{"formula": "Ti2ReSSe5", "sg": "Cm", "case": "on the lattice of Mo2ReSSe5", "xc": "HSE06+D3(BJ)", "DOS near EF (about ±0.2 eV) [states/eV per atom]": 0.460}
{"formula": "tetragonal Pb4HgTe5", "sg": "I4/mmm", "case": "+2% (001) biaxial strain", "xc": "r2SCAN meta-GGA", "(001) out-of-plane strain [%]": -0.563}
{"formula": "GeSeS", "sg": "P2/m", "xc": "r2SCAN meta-GGA", "mass density [g/cm³]": 4.301, "mean NN distance [Å]": 2.405, "lattice parameter a [Å]": 5.247, "b lattice parameter [Å]": 4.016, "lattice constant c [Å]": 6.747, "interaxial angle β in the conventional cell [deg]": 94.15, "experiment": "GeSeS (α): density 4 g/cm³"}
{"formula": "hexagonal Sn6PdSe2", "sg": "P-62m", "xc": "HSE06 hybrid DFT", "DOS near EF (about ±0.2 eV) [states/eV per atom]": 0.360}